Calculated properties

| crystal | space group | case | functional | ionization potential (IP) [eV] |
|---|---|---|---|---|
| Ba2Ti3Se8(110) slab | #12 | slab thickness = 19.8 Å | r2SCAN meta-GGA | 4.69 |